Computed values

At the r2SCAN level, ScFeSb (F-43m) shows a spin polarisation of the current of 0.0 %, a lowest plasma frequency of any direction of 2.15 eV, a highest plasma frequency of any direction of 2.15 eV, a resistivity times mean free path of 34.5 10⁻¹⁶ Ω m², a resistivity times mean free path, along the best axis of 34.5 10⁻¹⁶ Ω m² and a resistivity times mean free path, along the worst axis of 34.5 10⁻¹⁶ Ω m².